DFT results

| Crystal | Symmetry | Theory | Cell volume per atom [Å³ per atom] |
|---|---|---|---|
| Ti2GeAsTe2 | P-4m2 | SCAN+rVV10 | 21.3 |